First-principles data

Within SevenNet-l3i5 (machine-learned potential), VPd3Ni2Si3 [Amm2] is found to have a bulk elastic modulus of 183 GPa. ilmenite-type ZnGeO3(11-20) surface (10.0 Å thick film) was studied in LDA (remark: doubtful: the cells may differ in a second way, such as a distortion that only some of them made, so their differences needn't come from the stated change), where its E_vac − E_CBM equals 5.85 eV. Within LDA, a sheet of α-SnO [P4/nmm] (3 layers) is found to have an E_vac − E_CBM of 3.94 eV. In the lab, SnO (P4/nmm) shows an electron affinity of 3.8 eV (printed film about 4 nm thick, UPS). Co3Si(0001) surface [P6_3/mmc] (5.9 Å thick film) was studied in PBE, where its DOS within ~0.2 eV of E_F equals 1.780 states/eV per atom. Ga2CS(11-20) surface [R3m] (5.3 Å thick film) was studied in HSE06@PBE, where its E_vac − E_CBM equals 4.17 eV. Within HSE06, an ultrathin sheet of VCrBr3Cl3 (remark: doubtful) is found to have an E_vac − E_CBM of 4.86 eV. A neutral fluorine interstitial (F_i) in BeSO4 [I-4] (simulation box of 30 atoms) was studied in PBEsol, where its net magnetic moment of the simulation cell (spin only) equals 1 μB and its maximum atom-resolved spin moment equals 0.160 μB. ordered Ta0.5Nb0.5N(11-20) surface [P-6m2] (7.4 Å thick film) was studied in PBE, where its DOS within ~0.2 eV of E_F equals 0.537 states/eV per atom. Within PBEsol, an iron dopant on a nickel site (Fe_Ni) in ZrNi2 [Fd-3m] (25% Fe doping) is found to have a DOS within ~0.4 eV of E_F of 1.133 states/eV per atom, a spin polarization near E_F of -19.78 % and a net magnetic moment of the simulation cell (spin only) of 0.812 μB. Within PET-OMat-S (machine-learned potential), Ni4As3Bi [Imm2] (remark: doubtful: it relaxed to a cell whose proportions differ from the given one's by over 8%) is found to have a wavenumber of the lowest-lying optical phonon at the Brillouin zone centre (negative if imaginary) of 60.78 cm^-1. Within PET-OMat-S (machine-learned potential), the (010) surface of TiNbSi4 [Amm2] (5.3 Å film) is found to have a surface energy γ of 1.94 J/m^2. Within LDA, S [Pm-3m] is found to have a DOS within ~0.4 eV of E_F of 0.444 states/eV per atom.